Simulation summary

formula & case & functional & remark & result \\
\hline
normal Si–Si bond close to the interface between a nitrided SiO$_2$ film and a (001)-oriented Si substrate & 1.2 Å into the Si from interface 1, total charge 0, reaction: Si-Si + H2S → Si-SH + H-Si & r²SCAN & one path at one site in one model; not checked against measurements & E$_a$ (forward) 1.86 eV; reverse reaction barrier 0.95 eV; reaction energy, ΔE 0.90 eV \\
Si dangling bond backed by two C and one N near the nitrided SiO$_2$/4H-SiC(11$\bar{2}$0) interface & 0.6 Å into the 4H-SiC from interface 1, total charge 0, reaction: Si• + NH3 → Si-NH2 + H & r2SCAN+rVV10 & one path at one site in one model; the bonds that change differ from those named; not checked against measurements & E$_a$ (forward) 1.21 eV; reverse reaction barrier 0.24 eV; reaction energy, ΔE 0.98 eV \\
host Zn-O bond close to the interface of an amorphous SiO$_2$ film on amorphous InGaZnO$_4$ & 0.6 Å into the amorphous SiO2 from interface 1, total charge 0, reaction: Zn-O + H2 → Zn-H + H-O & r2SCAN+rVV10 & one path at one site in one model; not checked against measurements & E$_a$ (forward) 2.40 eV; reverse reaction barrier 0.31 eV; reaction energy, ΔE 2.10 eV \\
threefold-coordinated Si atom with one dangling bond and three O neighbours, near the interface between SiO$_2$ and Si$_{0.75}$Ge$_{0.25}$(001) strained to the Si lattice & 3.6 Å into the amorphous SiO2 from interface 2, total charge 0, reaction: Si-F + H2O → Si-OH + HF & RPBE & one path at one site in one model; not checked against measurements & E$_a$ (forward) 1.24 eV \\
Si DB with Si_2O backbonding near the interface of HfO$_2$/SiO$_2$/Si(001) & 0.5 Å into the Si from interface 4, the lower (001) face of Si against SiO2, total charge 0, reaction: Si• + H2 → Si-H + H & RPBE & one path at one site in one model; the released atom ends up bonded, not free; the same calculation in HSE06 missed its lab check & E$_a$ (forward) 1.07 eV \\